First-principles data

crystal; space group; method; E_form [eV per atom]; experimental value
K2NiSi2O6; #43; PBE+U; -2.59; -
vacancy-ordered double perovskite cesium hexachlorotungstate(IV); -; DFT-PBE; -1.40; formation enthalpy = -1446 kJ/mol (298 K, combustion calorimetry)
Ba2Zr2Ge3O12; #148; DFT-PBEsol; -2.53; -
Zn3PbTe4; #186; MACE-MPA-0 (machine-learned potential); -0.38; -
Sc2InAl3N6; #8; DFT-r2SCAN; -1.34; -
InScSe3; #194; PW91; -0.98; -
CO2; P6222; DFT-r2SCAN; -0.65; -
ZrTi2N3; #164; DFT-PBE; -1.69; -